Calculated properties

HSE06+D3(BJ) gives In2Sb2SeSTe4 in Cm, monoclinic (remark: doubtful) a mh* (harmonic average over directions) of 0.416 mₑ. BLYP predicts that Mg3Zr2TiN6 in C2/m, monoclinic has a mh* (harmonic average over directions) of 0.483 mₑ and a ΔH_mix relative to MgTiN2 (R-3m) and MgZrN2 (R-3m) of 18.92 meV per atom. r2SCAN predicts that Li3YP2 in P-3m1, trigonal has a mh* (harmonic average over directions) of 0.338 mₑ. LDA predicts that KPbIrH6 in F-43m, cubic (remark: doubtful) has a mh* (harmonic average over directions) of 0.995 mₑ. LDA predicts that SrAl2C2 in P-3m1 has a mh* (harmonic average over directions) of 0.473 mₑ, an isotropic shear modulus μ (Hill approximation) of 109.8 GPa, a VRH Young's modulus of 256.7 GPa, an elastic constant C11 of 283.3 GPa and an elastic constant C12 of 56.42 GPa. r2SCAN predicts that Y2SH4 in R-3m, rhombohedral has a mh* (harmonic average over directions) of 0.143 mₑ. TASK gives BaSrBiAsO6 in R3, rhombohedral a mh* (harmonic average over directions) of 0.874 mₑ. PBEsol gives Zn3SSeTe in Imm2, orthorhombic a mh* (harmonic average over directions) of 0.232 mₑ, an isotropic shear modulus μ (Hill approximation) of 28.14 GPa, a VRH Young's modulus of 73.47 GPa, a polycrystalline Poisson's ratio ν (Hill average) of 0.305 and a longitudinal acoustic velocity (polycrystalline average) of 4.380 km/s. PBEsol gives FrKBr2 in R-3m a mh* (harmonic average over directions) of 1.243 mₑ, an isotropic shear modulus μ (Hill approximation) of 6.37 GPa, a VRH Young's modulus of 16.49 GPa, an elastic constant C11 of 20.49 GPa and an elastic constant C12 of 7.53 GPa. LDA predicts that YLaAl2O6 in R-3, rhombohedral has a mh* (harmonic average over directions) of 1.491 mₑ. MN15-L gives Al3P2As in I-4m2, tetragonal a mh* (harmonic average over directions) of 0.376 mₑ. PBEsol predicts that Ra2MgSeO6 in Fm-3m, cubic (remark: doubtful) has a mh* (harmonic average over directions) of 2.283 mₑ. BEEF-vdW predicts that Mg3Zn3S4Se2 in P4mm has a mh* (harmonic average over directions) of 0.608 mₑ. r2SCAN predicts that CsRbGeBr3Cl in I4mm, tetragonal has a mh* (harmonic average over directions) of 0.157 mₑ and a highest zone-center phonon frequency of the computed cell of 157.5 1/cm. r2SCAN+rVV10 predicts that GeBi2Se4 in R3m, rhombohedral (remark: doubtful: the gap is so narrow that the bands may be inverted) has a mh* (harmonic average over directions) of 0.377 mₑ. r2SCAN+rVV10 predicts that Sn2GeS5Se in P3m1, trigonal (remark: doubtful: the gap is so narrow that the bands may be inverted) has a mh* (harmonic average over directions) of 0.497 mₑ.